Calculated properties

HSE06 ΔSCF on r2SCAN geometries predicts that F on O's site next to Sr on Hf's site in HfZrO4 (space group Pc) (polar orthorhombic phase, Hf and Zr in alternate (001) planes, charge -1, on the O site with 2 Hf at 2.04 to 2.13 Å and 1 Zr at 2.17 Å, atom: F with 1 Hf at 2.15 Å, 1 Zr at 2.15 Å, 1 Sr at 2.26 Å and 5 O at 2.35 to 2.77 Å, part of the defect) (remark: such values missed their lab check, which had only other elements) has a F 1s binding energy minus that of fluorine substituting for oxygen in charge state +1 of -0.47 eV.

harmonic transition-state theory on rev-vdW-DF2 predicts that the reaction Rh(acac)(cod)* → Rh(CH3C(O)CHC(CH2)O)(cod)* + H* on Rh(111) precovered with 10.2 Si per nm² (1.57 nm² cell, acac: acetylacetonate, cod: 1,5-cyclooctadiene) (remark: this method missed its lab check on clean surfaces' barriers; a bond is so stretched that an adsorbate may be little more than its pieces; an adsorbed state may be short-lived; may be too fast, as any rise to the separated fragments isn't counted) has a log10 of the forward rate constant in s⁻¹ at 200 °C of 1.1, a log10 of the forward rate constant in s⁻¹ at 300 °C of 3.2 and a log10 of the forward rate constant in s⁻¹ at 400 °C of 4.6.

TASK predicts that interstitial H near the interface of orthorhombic Hf0.5Zr0.5O2(100) on amorphous Al2O3 (0.1 Å into the amorphous Al2O3 from interface 1, bonded to 1 O at charge +1, bonded to 2 Al at charge -1) (remark: one site in one model; a metastable level in HSE06; the H stays a proton, with its electrons on the stack's own atoms; the same calculation in HSE06 missed its lab check) has a position of the +1/0 level above the valence-band top of orthorhombic Hf0.5Zr0.5O2 of 4.83 eV.

HSE06-D3(BJ)//r2SCAN+rVV10 predicts that the etch step (*O)3SiF + HF(g) + NH3(g) → (*O)2SiF2 + *OH + NH3(g) (HF breaking the Si-O back bond, with NH3 as the proton's relay) on low-cristobalite SiO2(101) with 4.9 NH2 per square nanometre (1.63 nm² cell) (remark: the surface is metastable, as it has a lower form) has a calculated initial thin-slab band gap including surface states of 5.92 eV, an E_HOMO (slab, before reaction, vs. vacuum) of -6.62 eV, an energy of the lowest unoccupied state of the initial slab, referenced to vacuum of -0.70 eV, a calculated E_LUMO − E_HOMO of the reacted thin slab (surface states counted, any gas product removed) of 5.97 eV, a highest occupied eigenvalue of the reacted slab, referenced to the vacuum level, with no gas-phase products present of -6.76 eV and an E_LUMO of the reacted slab (E_vac = 0, any gas product removed) of -0.79 eV.

r2SCAN+rVV10 gives a top Co atom (originally bonded to 5 O) carrying 2 CH3COO (the surface has 2 H on its O atoms) on (100)-oriented CoO with a clean surface (1.42 nm² cell) a Bader charge of the Co atom of 1.23 e, a Q_Bader(ligands, total) of -1.47 e, a displacement of the Co atom away from the surface of 0.75 Å, a shortest Co-surface bond distance, d_min of 1.89 Å and a number of remaining Co–surface bonds of 2.

LAK with a full core hole on r2SCAN geometries gives an O atom (neighbours In at 2.07 Å (which has 5 O), In at 2.14 Å (4 O), In at 2.20 Å (6 O); 2.36 Å from the defect) at an O vacancy (charge +2; the missing O was bonded to 4 In; nearest metals In at 2.2 Å, In at 2.5 Å, In at 2.5 Å, In at 2.6 Å and In at 3.1 Å) in amorphous In-Ga-Zn-O (In:Ga:Zn = 4:1:1) (remark: such values missed their lab check; a learned potential made the glass) an O K-edge NEXAFS onset shift referenced to the same atom without the defect of -0.21 eV and a defect-induced shift of the same atom's O K-edge absorption centroid of 0.14 eV.

DD-RSH-CAM gives a Pb-on-Al substitution (Pb_Al) in Al8As7Sb (space group F-43m) (an ordered alloy, on the 16e site with 4 As neighbours at a mean 2.48 Å) (remark: a charge may not be stable; this method missed its lab check) a q_min (lowest stable charge state) of -1 e.

optB88-vdW//rev-vdW-DF2 gives the reaction N2H4* → NH2NH* + H* on Mo(110) precovered with 2.7 N(CH3)2 per nm² (1.12 nm² cell) (remark: the same calculation in rev-vdW-DF2 missed its lab check on clean surfaces' barriers; any barrier to entering the layer is left out) a transition-state energy relative to the gas-phase reactant of -0.89 eV.

r²SCAN gives an extra lanthanum atom in a borosilicate glass with four B to 15 Si atoms (Fermi level at mid-gap) (remark: not checked against measurements; the glass is a bond-switching model) an energetically favoured charge state of 1 e.

HSE06 ΔSCF on r2SCAN geometries gives a hydroxyl's O at interstitial H (charge -1; with two electrons trapped on metals) in amorphous In-Ga-Zn-O (In:Ga:Zn = 10:1:1) (remark: a learned potential made the glass; most sites may ionize in a larger cell; some sites aren't minima in HSE06; most sites include a lasting rearrangement of the glass; most sites are probably less stable than at charge +1) a 1σ of the O 1s CLS (N = 30 sites) of 0.47 eV.

r2SCAN molecular dynamics gives the recoil ejection of F from the surface of pristine Al(110) after an uptake of 6.7 F atoms nm⁻² (kick along the outward normal to the F atom, which has 1 F-Al bond to the surface and is outermost, 0.90 nm² cell at 0 K, one trajectory after a recoil of 8.173 eV) a change in potential energy ΔU at t = 6.17 fs of 1.82 eV, a change in potential energy ΔU at t = 13.52 fs of 3.78 eV, a change in potential energy ΔU at t = 21.04 fs of 5.01 eV, a change in potential energy ΔU at t = 32.37 fs of 6.08 eV, a change in potential energy ΔU at t = 46.26 fs of 6.60 eV and a change in potential energy ΔU at t = 59.25 fs of 6.56 eV.

r²SCAN gives yttrium and vanadium co-doped HfO2, monoclinic P21/c polymorph, 6.25% and 6.25% of cation sites respectively (stress-free, one quasi-random Hf28Y2V2O64 cell) (remark: not checked against measurements) a calculated band-gap energy (counting any defect levels) of 2.07 eV.

G₀W₀@r2SCAN + r2SCAN relaxation energies gives interstitial Ru (Ru_i) in MgSe4Zn3 (space group P-43m) (an ordered alloy) (remark: a lower state may be missing; less sure for a partly filled d or f shell; the host's gap may be too narrow; not converged with the cell's size; not checked against measurements) a trap level E_t − E_v (2+/+) of 1.38 eV.

PBE0-D3(BJ)//ωB97X-D3(BJ) predicts that the gas-phase ion-pair formation e⁻ + Se(NH2)(OtBu) → Se(NH2)⁻ + OtBu⁺ (rearranged) + e⁻ (remark: not checked against measurements) has an E_th (thermochemical, 0 K) of 6.81 eV.

r2SCAN on r2SCAN+rVV10 geometries predicts that an N atom (in C6H17HfN3; bonded to 2 C and Hf, and to Hf of the surface; N-C 1.38 to 1.47 Å, N-Hf 2.25 Å, N-surface Hf 2.39 Å) of the adsorbed product of the step O-Hf(NMe2)3* + O → O-Hf(NMe2)2(NMeCH2)* + OH (earlier: Hf(NMe2)4 binds at O-H and loses NMe2 as HNMe2) on hydroxylated (-111) surface of monoclinic HfO2 with 2.3 terminal and 2.3 bridging OH groups per nm² (coverage 0.76 per nm²) (remark: the product may have lower forms) has a ground-state QTAIM charge of N of -1.36 e, a final-state Bader charge of N, including the core-hole charge of -1.25 e, a ground-state spin moment on the nitrogen atom of 0.12 μ_B, a local spin moment of N in the presence of the core hole of 0.07 μ_B and a number of electrons gained by the adsorbate on core-hole formation from Bader analysis, which overestimates the charge transfer of 0.23.

r²SCAN predicts that Ir interstitial in a-AlN (charge -1, mean over cells' lowest sites) (remark: this method missed its lab check; a learned potential made the glass) has a nearest-neighbor distance of Ir of 2.12 Å.

RPBE + transition-state theory with r2SCAN vibrations predicts that MoSi2 (space group I4/mmm) (stoichiometric crystal) (remark: the same calculation in r2SCAN missed its lab check on diffusion in compounds; a lower path may exist; may not be converged with the cell's size) has a diffusion activation energy Q in the c direction at 300 °C for net transport of entire formula units (not tracer diffusion) of 8.09 eV, a common logarithm of the c-axis net-transport diffusivity (not the tracer value) of whole formula units in cm²/s at 100 °C of -106.1, a common logarithm of the c-axis net-transport diffusivity (not the tracer value) of whole formula units in cm²/s at 300 °C of -68.0 and a common logarithm of the c-axis net-transport diffusivity (not the tracer value) of whole formula units in cm²/s at 400 °C of -57.5.

PBEsol ΔSCF on r2SCAN+rVV10 geometries predicts that an O atom (in C3H9O3Sn; bonded to C and Sn; one of 2 alike) of the adsorbed product of the step O-H* + Sn(OMe)4 → O-Sn(OMe)3* + MeOH on hydroxyl-covered wurtzite-type ZnO(0001) bearing 5.6 bridge-bonded OH groups per square nanometer (coverage 0.92 per nm²) (remark: its lab check passed, but had no case like this; the slab has an unscreened polarization field; the slab's own field lowers the top's lines by roughly 0.2 eV against the substrate's; the product may have lower forms) has an E_B(O 1s) (adsorbate-free surface E_vac = 0, calibrated to one experimental line) of 534.31 eV and an O 1s relative binding energy (substrate line set to zero) of 0.79 eV.

r2SCAN+rVV10 gives the band of the Ga-O stretch of OH bonded to Ga (the higher in wavenumber of 2 such; one mode per cell) at the reacting site before the step O-HfCl3* + H2O → O-HfCl2(OH)* + HCl (earlier: HfCl4 binds at O-H and loses Cl as HCl) on amorphous InGaZnO4 surface carrying 6.9 × 10¹⁴ OH/cm² (1.2 nm² cell) (remark: one small patch, and a learned potential made the glass; other bonds also changed, which the equation doesn't show) a d_avg of the bonds involved in the stretching mode of 1.793 Å and an axial component of the bond's Cartesian interatomic force constant of 19.2 eV/Å².

harmonic transition-state theory on RPBE//rev-vdW-DF2 gives the reaction SiI3CH3* → CH3* + SiI3* on Si-terminated ZrSi2(021) (axes c < a < b) (remark: the path may rise further; only an estimate, as no saddle converged; further bonds break past the saddle; the reactant is unbound in this method, so this means little) a log10 of the forward rate constant in s⁻¹ at 200 °C of 11.5, a log10 of the forward rate constant in s⁻¹ at 300 °C of 11.7 and a log10 of the forward rate constant in s⁻¹ at 400 °C of 11.8.

r2SCAN+rVV10 on rev-vdW-DF2 geometries gives an ordered monolayer of the thiol C11H24S (R-SH → RS* + ½ H2, R = undecyl) on clean Ta(110) (remark: not checked against measurements; a small difference, which magnifies errors) an incremental reaction energy per added molecule (3.72 → 4.35 nm⁻², negative if exothermic) of -3.4 eV and an incremental reaction energy per added molecule (4.35 → 5.21 nm⁻², negative if exothermic) of -3.0 eV.

optB86b-vdW on r2SCAN geometries gives Li migration by the interstitial mechanism in Ta4N5 (space group I4/m) (remark: not checked against measurements; the whole cell distorts, so it may depend on the cell's size; a lower path may be missing) an activation energy for migration in the [001] direction of 5.53 eV, an upper-bound activation energy for migration in three dimensions of 5.63 eV and a dissolution energy of Li at the rate-limiting saddle point (reference: bulk lithium) of 4.26 eV.

r2SCAN+rVV10//rev-vdW-DF2 gives F loss from WF6* to give WF5* and F* on the Si-terminated (112) facet of tetragonal-phase WSi2 already carrying 6.4 Cl adatoms per nm² (1.24 nm² cell) (remark: the same calculation in rev-vdW-DF2 missed its lab check on clean surfaces' barriers; the surface itself rearranges; the layer has a lower arrangement that the search missed; may include a further rebuilding of the surface) an activation barrier relative to the adsorbed reactant of 0.49 eV.

harmonic transition-state theory on rev-vdW-DF2 gives the loss of one H atom from adsorbed CH3OH to the Ru(0001) surface, leaving CH2OH* and H*, at a fluorine precoverage of 11.8 atoms per nm² (1.02 nm² cell) (remark: this method missed its lab check on clean surfaces' barriers; the barrier may be too high, as the path starts above the reactants' lowest state; any barrier to entering the layer is left out) a decadic logarithm of the reactive sticking coefficient at 300 °C in the absence of blocking by the layer of -4.4.